Calculated properties

compound & space group & case & method & remark & result \\
\hline
rutile-type RhO$_{2}$ & - & fluorine on the oxygen site (FO), 1 of 16 replaced & optB88-vdW & - & density of states within about 0.4 eV of the Fermi energy 0.569 states/eV per atom \\
fluorite-type CoSi$_{2}$ & No. 225 & - & PBE & - & density of states within about 0.4 eV of the Fermi energy 0.343 states/eV per atom \\
Ir2PtNiSi4 & Pm & - & r2SCAN & - & density of states within about 0.4 eV of the Fermi energy 0.218 states/eV per atom \\
NbMoSe$_{4}$ & No. 187 & arsenic on the selenium site (AsSe) (next to 3 Nb), doped with 6.25% arsenic & GFN1-xTB (tight binding) & - & density of states within about 0.4 eV of the Fermi energy 0.641 states/eV per atom \\
In$_{4}$As$_{3}$N & No. 221 & - & PBEsol & doubtful & density of states within about 0.4 eV of the Fermi energy 0.478 states/eV per atom \\
InSb$_{3}$Te$_{6}$ & No. 160 & iodine on the tellurium site (ITe) (site 2 of 6), 1 of 24 replaced & LDA & doubtful & density of states within about 0.4 eV of the Fermi energy 0.213 states/eV per atom \\
ZrOs2 & P63/mmc & Hf substituting for Zr, 1 in 12 & rev-vdW-DF2 & - & density of states within about 0.4 eV of the Fermi energy 0.895 states/eV per atom \\
LaRhIn$_{5}$ & No. 123 & - & PBEsol & - & density of states within about 0.4 eV of the Fermi energy 0.390 states/eV per atom \\
Rb$_{2}$Bi$_{3}$ & No. 69 & - & LDA & - & density of states within about 0.4 eV of the Fermi energy 0.421 states/eV per atom \\
layered LiTiO$_{2}$ & - & - & PBEsol & - & density of states within about 0.4 eV of the Fermi energy 0.396 states/eV per atom \\
WMo2ReS8 & Pmm2 & - & PBE & - & density of states within about 0.4 eV of the Fermi energy 0.234 states/eV per atom \\
B31 NiSi & - & - & r2SCAN+rVV10 & - & density of states within about 0.4 eV of the Fermi energy 0.251 states/eV per atom \\
cubic perovskite BaMoO3 & Pm-3m & - & PBEsol & - & density of states within about 0.4 eV of the Fermi energy 0.388 states/eV per atom \\
TaPbS$_{2}$ & No. 194 & neutral lead on the sulfur site (PbS), supercell of 32 atoms & r2SCAN & - & density of states within about 0.4 eV of the Fermi energy 0.344 states/eV per atom \\
MoN & No. 194 & - & LDA (VWN) & - & density of states within about 0.4 eV of the Fermi energy 0.430 states/eV per atom \\
ScAl$_{3}$ & No. 123 & germanium on the aluminum site (GeAl) (site 1 of 2), 4.17% Ge-doped, under -1.5% (001) epitaxial strain & PBEsol & - & density of states within about 0.4 eV of the Fermi energy 0.337 states/eV per atom \\
4Hc-TaSe$_{2}$ & - & - & PBE+D3(BJ) & doubtful & density of states within about 0.4 eV of the Fermi energy 0.653 states/eV per atom \\
ZrTiS$_{2}$Se$_{2}$ & No. 164 & - & PBE+D3(BJ) & - & density of states within about 0.4 eV of the Fermi energy 0.196 states/eV per atom \\
HfNbAlC & P-3m1 & - & PBE & - & density of states within about 0.4 eV of the Fermi energy 0.349 states/eV per atom \\
NbMoB$_{4}$ & No. 191 & tungsten on the niobium site (WNb), 1 of 4 replaced & PBEsol & - & density of states within about 0.4 eV of the Fermi energy 0.411 states/eV per atom \\
Co$_{2}$NiSi$_{6}$ & No. 164 & - & PBEsol & - & density of states within about 0.4 eV of the Fermi energy 0.225 states/eV per atom \\
Sr$_{3}$Ti$_{2}$RuO$_{9}$ & No. 164 & - & PBEsol & - & density of states within about 0.4 eV of the Fermi energy 0.211 states/eV per atom; spin polarization near the Fermi level -44.06 %; G$_{VRH}$ 106.7 GPa; VRH Young's modulus 269.5 GPa; C$_{11}$ 327.3 GPa; C$_{12}$ 116.1 GPa \\
NiPd & No. 164 & copper on the palladium site (CuPd) (next to 3 Ni and 9 Pd), doped with 16.7% copper & AM05 & - & density of states within about 0.4 eV of the Fermi energy 1.465 states/eV per atom; spin polarization near the Fermi level -50.75 %; total spin magnetic moment of the cell 4.939 μ_B; highest spin magnetic moment among all atomic sites 0.773 μ_B \\
IrPt$_{2}$Ni$_{5}$Si$_{8}$ & No. 6 & neutral platinum on the nickel site (PtNi) (site 2 of 5), supercell of 32 atoms & PBEsol & - & density of states within about 0.4 eV of the Fermi energy 0.260 states/eV per atom \\